DFT results

* WMo2 (No. 164), -0.5% biaxial strain in the (0001) plane: EAM (force field) (remark: without LO-TO splitting) top optical phonon 258 cm-1